Calculated properties

| formula | symmetry | method | remark | mean electronic relative permittivity | long-wavelength refractive index (mean over directions) |
|---|---|---|---|---|---|
| TlMgO₆I | P312 | GGA-PBEsol | doubtful | 5.864 | 2.421 |
| ScYLi₂Se₂S₂ | P2/m | EV93 | - | 6.349 | 2.520 |